{"compound": "the reaction TiBr4* + H* → TiBr3* + HBr* on Si-terminated C54-TiSi2(111) precovered with 17.6 H per nm²", "system": "1.36 nm² cell", "method": "harmonic transition-state theory on RPBE//rev-vdW-DF2", "remark": "the surface itself rearranges; an adsorbed state may be short-lived; the layer has a lower arrangement that the search missed; the barrier may be too high, as the path starts above the reactants' lowest state; the layer rearranges into a higher form than its reference, and a lower one may exist; the search may have missed a lower arrangement of the layer; may include a further rebuilding of the surface; the path's real top is probably higher; only an estimate, as no saddle converged; may be too fast, as any rise to the separated fragments isn't counted", "log10 k_fwd (s⁻¹ per site, unit coverages) at 200 °C": -15.1, "log10 k_fwd (s⁻¹ per site, unit coverages) at 300 °C": -10.2, "log10 k_fwd (s⁻¹ per site, unit coverages) at 400 °C": -6.7}
{"compound": "elementary step Rh(CH2CHCH2)3* → Rh(CH2CHCH2)2* + CH2CHCH2* on Rh(111) at an O precoverage of 10.2 nm⁻²", "system": "1.57 nm² of surface per periodic cell", "method": "harmonic transition-state theory on optB88-vdW//rev-vdW-DF2", "remark": "the same calculation in rev-vdW-DF2 missed its lab check on clean surfaces' barriers; an adsorbed state may be short-lived; the path may rise further; only an estimate, as no saddle converged; may be too fast, as any rise to the separated fragments isn't counted", "lg(k_fwd/s⁻¹) at 200 °C": 10.1, "lg(k_fwd/s⁻¹) at 300 °C": 10.5, "lg(k_fwd/s⁻¹) at 400 °C": 10.9}
{"compound": "surface reaction SiH4_ads → SiH3_ads + H_ads on Mo(321) with 10.8 × 10¹⁴ cm⁻² of preadsorbed F", "system": "1.11 nm² of surface per periodic cell", "method": "harmonic transition-state theory on optB88-vdW//rev-vdW-DF2", "remark": "the same calculation in rev-vdW-DF2 missed its lab check on clean surfaces' barriers; the layer rearranges into a higher form than its reference, and a lower one may exist; an adsorbed state may be short-lived; it may split as it lands; the saddle has no imaginary mode on a rigid slab", "lg(k_fwd/s⁻¹) at 200 °C": 11.3, "lg(k_fwd/s⁻¹) at 300 °C": 11.6, "lg(k_fwd/s⁻¹) at 400 °C": 11.8}
{"compound": "reaction CH3OH* → CH3* + OH* on Ru(0001) precovered with 1.3 dmpd per nm²", "system": "1.59 nm² cell, dmpd: 2,4-dimethylpentadienyl", "method": "harmonic transition-state theory on RPBE//rev-vdW-DF2", "remark": "a structure isn't fully relaxed", "lg(k_fwd/s⁻¹) at 200 °C": 0.2, "lg(k_fwd/s⁻¹) at 300 °C": 2.8, "lg(k_fwd/s⁻¹) at 400 °C": 4.6, "log10 kb (s⁻¹ per site, unit coverages) at 300 °C": -2.0, "common logarithm of the reaction probability per surface collision from the gas phase at 300 °C, layer blocking not included": -14.3}